Calculated properties

wurtzite GaN (P63mc), Ca on Ga's site next to Fe on Ga's site, charge 0, spin 2, about Cs symmetry, nucleus: Ga with 4 N at 1.94 to 1.97 Å, 3.16 Å from the atom with the most spin, mean of 2 alike
functional: PBEsol on HSE06 geometries
⁶⁹Ga nuclear quadrupole coupling eQV_zz/h: 8.06 MHz
site spin magnetisation (Voronoi-cell integration): 0.011 electrons

β-gallia (C2/m), H–Ti defect pair (H<sub>i</sub>–Ti<sub>Ga</sub>), charge +1, spin 1/2, on the Ga site with 6 O at a mean 2.00 Å, about C1 symmetry, nucleus: Ga with 6 O at 1.93 to 2.09 Å, 3.04 Å from the atom with the most spin
functional: DD-PBE0 on HSE06 geometries
⁶⁹Ga nuclear quadrupole coupling eQV_zz/h: 9.10 MHz
site spin magnetisation (Voronoi-cell integration): 0.007 electrons